1. gaseous NiCl⁻, triplet, anion of: nickel monochloride: ωB97M-V//ωB97X-D3(BJ) (remark: the singlet is spin-contaminated, so the true gap is probably about twice this; a ground state's spin is unsure) singlet–triplet electronic energy gap (E_S − E_T) 0.18 eV
2. wurtzite AlN with 16.7% Mg and 16.7% Ti on the cation sublattice, (0001) film, -3% biaxial strain, one Al32Mg8Ti8N48 SQS: LDA (remark: the same calculation in r2SCAN+rVV10 missed its lab check) thickness coupling coefficient kt² 4.4 %
3. gas-phase dissociation PO(OMe)2⁺ → P(OMe)2⁺ + O: ωB97M-V//ωB97X-D3(BJ) (remark: not checked against measurements) D(0 K) 4.44 eV
4. Ni vacancy on Al/Ni-terminated D513 Ni2Al3(01-11), bulk-terminated, minimum-surface-energy termination: r2SCAN (remark: not checked against measurements; this ideal face wouldn't be stable in equilibrium) hTST prefactor for jumps in the [100] direction 59 THz, modulus of the imaginary normal-mode frequency at the saddle-point configuration, jump along [100] 3.2 THz